Crystal; System; Theory; Length of the shortest titanium–nitrogen bond [Å]; d_max(Ti–N) [Å]; Length of the Ti-F bond to the adsorbed species [Å]
bare TiN(100); "surface Ti atom (bonded to 5 N, and to F of the adsorbate; 0.1 Å below the adsorbate-free surface's top heavy atom; one of 2 alike) beside intact adsorbed SiF2, coverage 0.86 per nm²"; r2SCAN+rVV10; 2.02; 2.22; 2.19